{"compound": "Ba2YS3", "space_group": "C2/m", "method": "r2SCAN+rVV10", "remark": "without LO-TO splitting", "highest-frequency Γ mode without LO–TO splitting [cm-1]": 264}